{"formula": "SnTiSr₂O₆", "sg": "P4/mmm", "xc": "PBE", "E_f [eV per atom]": -2.67}
{"formula": "PbSnO2S", "sg": "P4/mmm", "xc": "PBEsol", "E_f [eV per atom]": -0.91}
{"formula": "hexagonal antiperovskite Ba₃LiN", "xc": "r2SCAN", "E_f [eV per atom]": -0.39}
{"formula": "Al₄PAsSb₂", "sg": "R3m", "xc": "PET-OMAD-S (machine-learned potential)", "E_f [eV per atom]": -0.25}
{"formula": "ZrRuN2", "sg": "R-3m", "xc": "PBEsol", "E_f [eV per atom]": -0.91}
{"formula": "NiZrSi₂", "sg": "P4/mmm", "xc": "PBE", "E_f [eV per atom]": -0.48}
{"formula": "Ag₃Cs₅", "sg": "P3m1", "xc": "PET-OMat-S (machine-learned potential)", "E_f [eV per atom]": 0.08}
{"formula": "Sn₂GeSi₄", "sg": "R3m", "xc": "PBE", "E_f [eV per atom]": 0.16}